Calculated properties

crystal  space group  case  theory  result  expt.
ordered Ge0.5Si0.5O2  I-4m2  -  DFT (PBEsol)  crystal density 4.758 g/cc; mean nearest-neighbour distance 1.797 Å; lattice parameter along the a axis 3.604 Å; unit-cell parameter c 8.852 Å; avg. NN distance at the Ge site (6 neighbors) 1.873 Å  -
Sc2Tl  P6_3/mmc  -  DFT (PBE)  crystal density 6.973 g/cc; mean nearest-neighbour distance 3.001 Å; lattice parameter along the a axis 5.071 Å; unit-cell parameter c 6.295 Å; avg. NN distance at the Tl site (11 neighbors) 3.184 Å  -
RuAl3  P4_2/mnm  -  DFT (r2SCAN)  crystal density 4.383 g/cc; mean nearest-neighbour distance 2.442 Å; lattice parameter along the a axis 6.490 Å; unit-cell parameter c 6.549 Å; d_avg (Al site to first-shell neighbours) 2.496 Å  -
Co6Mn  P-3m1  -  DFT (PBEsol)  crystal density 9.498 g/cc; mean nearest-neighbour distance 2.409 Å; lattice parameter along the a axis 2.449 Å; unit-cell parameter c 27.51 Å; avg. NN distance at the Mn site (12 neighbors) 2.416 Å  -
ordered SrS0.5Te0.5  R-3m  -  DFT (PBEsol)  crystal density 4.463 g/cc; mean nearest-neighbour distance 3.099 Å; lattice parameter along the a axis 4.434 Å; unit-cell parameter c 21.96 Å; avg. NN distance at the Sr site (6 neighbors) 3.150 Å  -
SbB3N4  Pm  -  rev-vdW-DF2  crystal density 4.577 g/cc; mean nearest-neighbour distance 1.562 Å; lattice parameter along the a axis 4.506 Å; b 2.626 Å; unit-cell parameter c 6.450 Å; lattice angle β of the conventional cell 92.20 deg  -
VN (vanadium nitride)  Fm-3m  -  DFT (PBEsol)  crystal density 6.386 g/cc; mean nearest-neighbour distance 2.036 Å; lattice parameter along the a axis 4.073 Å; avg. NN distance at the V site (6 neighbors) 2.036 Å  density = 6.04 g/cm³ (cubic), a = 4.17 Å (NaCl type)
AuAsF4  Cmmm  -  DFT (PBEsol)  crystal density 5.886 g/cc; mean nearest-neighbour distance 2.102 Å; lattice parameter along the a axis 7.750 Å; b 8.058 Å; unit-cell parameter c 3.143 Å; avg. NN distance at the Au site (6 neighbors) 2.518 Å  -
K2Ga2S3Se  P3m1  -  PBE+D3(BJ)  crystal density 3.222 g/cc; mean nearest-neighbour distance 2.449 Å; lattice parameter along the a axis 3.897 Å; unit-cell parameter c 15.39 Å; avg. NN distance at the K site (4 neighbors) 3.074 Å  -
TaNbAsN  Pc  -  DFT (PBE)  crystal density 9.089 g/cc; mean nearest-neighbour distance 2.172 Å; lattice parameter along the a axis 4.865 Å; b 5.023 Å; unit-cell parameter c 6.257 Å; lattice angle β of the conventional cell 119.9 deg  -
Mg4Te3S  Cm  -  DFT (r2SCAN)  crystal density 3.477 g/cc; mean nearest-neighbour distance 2.628 Å; lattice parameter along the a axis 16.30 Å; b 4.438 Å; unit-cell parameter c 7.658 Å; lattice angle β of the conventional cell 118.0 deg  -
SnMoSe4  P-6m2  -  rev-vdW-DF2  crystal density 6.392 g/cc; mean nearest-neighbour distance 2.659 Å; lattice parameter along the a axis 3.521 Å; unit-cell parameter c 12.84 Å; avg. NN distance at the Se site (3 neighbors) 2.659 Å  -
TiRu2In  P4/mmm  -  DFT (PBEsol)  crystal density 10.00 g/cc; mean nearest-neighbour distance 2.667 Å; lattice parameter along the a axis 3.093 Å; unit-cell parameter c 6.330 Å; avg. NN distance at the In site (8 neighbors) 2.771 Å  -
Rb2InCuCl6  Fm-3m  ε_biax = +1.2% in the (001) plane  DFT (r2SCAN)  crystal density 3.604 g/cc; mean nearest-neighbour distance 2.694 Å; min. Cu–1NN distance 2.383 Å; largest Cu–ligand distance in the first coordination shell 2.575 Å; relative change in the (001) interplanar spacing -1.697 %  -
HfZr2Se6  Immm  -  DFT (LDA)  crystal density 6.998 g/cc; mean nearest-neighbour distance 2.732 Å; lattice parameter along the a axis 4.095 Å; b 6.588 Å; unit-cell parameter c 14.68 Å; avg. NN distance at the Se site (4 neighbors) 2.797 Å  -
MoCo3Ge4  R3  -  DFT (PBEsol)  crystal density 8.980 g/cc; mean nearest-neighbour distance 2.379 Å; lattice parameter along the a axis 6.636 Å; unit-cell parameter c 8.194 Å; avg. NN distance at the Co site (13 neighbors) 2.686 Å  -
YSc2In2N5  Cmmm  -  DFT (r2SCAN)  crystal density 6.272 g/cc; mean nearest-neighbour distance 2.286 Å; lattice parameter along the a axis 4.672 Å; b 23.24 Å; unit-cell parameter c 4.666 Å  -
GeSb2Se4  R3m  -  rVV10  crystal density 5.502 g/cc; mean nearest-neighbour distance 2.825 Å; lattice parameter along the a axis 4.087 Å; unit-cell parameter c 39.55 Å; shortest interatomic distance involving Ge 2.691 Å  -
Mg3Be3Zn2S8  C2/m  -  DFT (r2SCAN)  crystal density 2.953 g/cc; mean nearest-neighbour distance 2.253 Å; lattice parameter along the a axis 24.53 Å; b 3.450 Å; unit-cell parameter c 6.591 Å; lattice angle β of the conventional cell 100.8 deg  -
Ge5S4Se  I4/mmm  -  DFT (LDA)  crystal density 4.952 g/cc; mean nearest-neighbour distance 2.624 Å; lattice parameter along the a axis 3.784 Å; unit-cell parameter c 26.71 Å; avg. NN distance at the Ge site (6 neighbors) 2.674 Å  -
YNbO4 (yttrium niobate)  P-4m2  -  DFT (PBEsol)  crystal density 6.037 g/cc; mean nearest-neighbour distance 2.088 Å; lattice parameter along the a axis 3.555 Å; unit-cell parameter c 5.349 Å; avg. NN distance at the Y site (4 neighbors) 2.164 Å  YNbO4 (β-fergusonite, C2/c): density = 5.57 g/cm³ (calculated from cell)
Al5P3As2  I-4m2  -  DFT (PBE)  crystal density 2.865 g/cc; mean nearest-neighbour distance 2.417 Å; lattice parameter along the a axis 3.959 Å; unit-cell parameter c 27.94 Å; avg. NN distance at the Al site (4 neighbors) 2.423 Å  -
VRuSi  F-43m  -  DFT (PBE)  crystal density 6.388 g/cc; mean nearest-neighbour distance 2.477 Å; lattice parameter along the a axis 5.721 Å; avg. NN distance at the Ru site (8 neighbors) 2.477 Å  -
HfSnSi2O8  Pmmm  -  DFT (PBEsol)  crystal density 6.643 g/cc; mean nearest-neighbour distance 1.844 Å  -
rock-salt silver chloride  Fm-3m  starting from the P21/m structure  DFT (PBE)  crystal density 5.405 g/cc; mean nearest-neighbour distance 2.803 Å; lattice parameter along the a axis 5.606 Å; shortest interatomic distance involving Ag 2.803 Å  density = 5.6 g/cm³ (cerargyrite), a = 5.55 Å (298 K)
BAlN2  P3m1  -  DFT (PBEsol)  crystal density 3.326 g/cc; mean nearest-neighbour distance 1.641 Å; lattice parameter along the a axis 2.851 Å; unit-cell parameter c 4.669 Å; avg. NN distance at the B site (4 neighbors) 1.675 Å  -
AlN (aluminum nitride)  P-6m2  -  rev-vdW-DF2  crystal density 2.864 g/cc; mean nearest-neighbour distance 1.819 Å; lattice parameter along the a axis 3.150 Å; unit-cell parameter c 5.531 Å; avg. NN distance at the Al site (3 neighbors) 1.819 Å  AlN (P63mc): density = 3.255 g/cm³
NiGe (nickel germanide)  Pm-3m  -  DFT (PBE)  crystal density 8.265 g/cc; mean nearest-neighbour distance 2.578 Å; lattice parameter along the a axis 2.977 Å; avg. NN distance at the Ni site (8 neighbors) 2.578 Å  -
CuCd  Pm-3m  ε_biax = +1% in the (001) plane  DFT (r2SCAN)  crystal density 9.274 g/cc; mean nearest-neighbour distance 2.736 Å; min. Cu–1NN distance 2.736 Å; largest Cu–ligand distance in the first coordination shell 2.736 Å; relative change in the (001) interplanar spacing -1.554 %  -
AlNi  R-3m  -  DFT (PBEsol)  crystal density 5.829 g/cc; mean nearest-neighbour distance 2.482 Å; lattice parameter along the a axis 2.702 Å; unit-cell parameter c 11.59 Å; avg. NN distance at the Ni site (12 neighbors) 2.592 Å  AlNi (B2, Pm-3m): density = 5.9 g/cm³ (approximate)
La3ScO6  P3m1  -  DFT (PBE)  crystal density 6.036 g/cc; mean nearest-neighbour distance 2.314 Å; lattice parameter along the a axis 3.843 Å; unit-cell parameter c 12.00 Å; avg. NN distance at the Sc site (4 neighbors) 2.182 Å  -
FeNiB  Fmmm  -  DFT (PBE)  crystal density 7.780 g/cc; mean nearest-neighbour distance 2.135 Å; lattice parameter along the a axis 4.208 Å; b 7.057 Å; unit-cell parameter c 7.207 Å; avg. NN distance at the Ni site (15 neighbors) 2.481 Å  -